Computed values

Task: estimate the result of a mean-field microkinetic model on r2SCAN+rVV10//rev-vdW-DF2 (worse than guessing on published processes) for thermal ALD of NiAl on Al/Ni-terminated NiAl(110) from Ni(tmeda)Cl2, then Al(CH3)3 (doses: 10 Pa for 2 s then 100 Pa for 10 s, with 5 s purges, tmeda: tetramethylethylenediamine) (remark: this model missed its lab check; the model has no sink for the precursor's carbon, so any that stays limits growth; the precursor may be bound too weakly, as this method favours another spin; the cycles deposit an excess of the co-reactant's metal, with solid C favoured; not yet steady).
Answer: net Al loading per cycle at T = 400 °C 1.2 atoms/nm²